DFT results

Within PET-OMAD-S (machine-learned potential), the neutral point defect V_Si (site 6 of 8) in Ni3Pt5Si8 in No. 6 (32 atoms per supercell, pure elements as reference) is found to have a ΔEf of 1.18 eV. Within DFT-r2SCAN, a neutral O interstitial in Pd7Cu3 in C2/m (30-atom cell, Pd-rich) is found to have a ΔEf of 0.80 eV.